Crystal; System; Method; Remark; Result
amorphous SiO₂ with 4.1 OH groups/nm²; "Si atom (in H8NSi3; bonded to 3 H and N; one of 2 alike) of the adsorbed product of the step O-H* + SiH3(NSi2H6) → O-SiH2(NSi2H6)* + H2, adsorption density 0.69 nm⁻²"; r²SCAN ΔSCF on r²SCAN+rVV10 geometries; "its lab check passed, but had no case like this; one small patch, and a learned potential made the glass; the surface is metastable, as it has a lower form; the product may have lower forms"; "Si 2p3/2 core ionization energy (relative to the vacuum level of the surface with no adsorbate, calibrated using one experimental peak) 106.65 eV; Si 2p3/2 CLS relative to the substrate component -2.21 eV; initial-state component of the Si 2p3/2 binding energy shift with respect to the substrate line -1.98 eV; final-state contribution to the Si 2p3/2 core-level shift relative to the substrate peak -0.23 eV"
fragmentation of an isolated Rh(CO)(N₂) molecule into Rh(N₂)⁻ and CO upon electron attachment; -; ωB97M-V//ωB97X-D3(BJ); "not checked against measurements; unsure, as CCSD(T) disagrees"; thermochemical threshold E_th(0 K) 1.45 eV